Calculated properties

Within r2SCAN, YIrWO6 (P21/c) (spin-unpolarized) is found to have a mass density of 8.36 g cm⁻³ and an atomisation energy per atom of 6.35 eV/atom.